{"compound": "B₃NO₆", "space_group": "C2, #5", "method": "r²SCAN", "bulk modulus [GPa]": 1}
{"compound": "WZnN₂", "space_group": "P6₃mc, #186", "method": "r²SCAN", "bulk modulus [GPa]": 269}
{"compound": "SnNiY", "space_group": "Pnma, #62", "method": "r²SCAN", "bulk modulus [GPa]": 97}
{"compound": "Li2FeF4", "space_group": "Pmmm", "method": "r²SCAN+U", "bulk modulus [GPa]": 51}
{"compound": "MnCs₃Br₅", "space_group": "I4/mcm, #140", "method": "r²SCAN+U+rVV10", "bulk modulus [GPa]": 14}
{"compound": "SnCo₈", "space_group": "I4/mmm, #139", "method": "PBEsol", "bulk modulus [GPa]": 206}
{"compound": "AlIrRh₄Sc₂B₂", "space_group": "P4/mbm, #127", "method": "r²SCAN", "bulk modulus [GPa]": 215}
{"compound": "Mg₃K₂SiAs₄", "space_group": "C222, #21", "method": "r²SCAN+rVV10", "bulk modulus [GPa]": 28}
{"compound": "Be₂Ti₃Sc₂B₈N₂", "space_group": "P-3m1, #164", "method": "PBEsol", "bulk modulus [GPa]": 238}
{"compound": "LiFeSO₄F", "space_group": "P2₁/c, #14", "method": "r²SCAN+U", "bulk modulus [GPa]": 56}
{"compound": "FeNaO₂", "space_group": "R3, #146", "method": "r²SCAN", "bulk modulus [GPa]": 38}
{"compound": "Ni₂CoV₃Si₃", "space_group": "Amm2, #38", "method": "r²SCAN", "bulk modulus [GPa]": 193}
{"compound": "Zn₄BeY", "space_group": "P-6m2, #187", "method": "r²SCAN", "bulk modulus [GPa]": 96}
{"compound": "Mn3Ru", "space_group": "P4/mmm", "method": "r²SCAN", "bulk modulus [GPa]": 134}
{"compound": "Pd₅Mn", "space_group": "P6/mmm, #191", "method": "r²SCAN", "bulk modulus [GPa]": 144}
{"compound": "Ta₆LiO₆", "space_group": "P4/mmm, #123", "method": "r²SCAN", "bulk modulus [GPa]": 267}
{"compound": "Sn₆Sr", "space_group": "R-3m, #166", "method": "r²SCAN+rVV10", "bulk modulus [GPa]": 42}
{"compound": "TiO₂", "space_group": "C2/c, #15", "method": "r²SCAN", "bulk modulus [GPa]": 55, "measured": "TiO2 (tetragonal): bulk modulus = 206 GPa (293 K, polycrystal average from single-crystal data)"}
{"compound": "OsTaC", "space_group": "P4/nmm, #129", "method": "r²SCAN", "bulk modulus [GPa]": 345}
{"compound": "monoclinic Mo₃Gd₂O₁₂", "method": "r²SCAN", "bulk modulus [GPa]": 76}
{"compound": "GdLa₂O₄", "space_group": "P-3m1, #164", "method": "r²SCAN", "bulk modulus [GPa]": 98}
{"compound": "BiWO4", "space_group": "Pna21", "method": "r²SCAN+U", "bulk modulus [GPa]": 99}
{"compound": "RhGaFeCuO₅", "space_group": "P3m1, #156", "method": "r²SCAN+U+rVV10", "bulk modulus [GPa]": 204}
{"compound": "Mn₃ZnO₄", "space_group": "I-42m, #121", "method": "r²SCAN", "bulk modulus [GPa]": 127}